amorphous InGaZnO4, Ga atom (bonded to 4 O at 1.84 to 1.88 Å), defect-free, quenched sample 3
functional: DFT-r2SCAN
remark: such values missed their lab check; a learned potential made the glass
nuclear quadrupole coupling constant C_Q of ⁷¹Ga: -14.8 MHz
asymmetry parameter of the nuclear quadrupole interaction: 0.52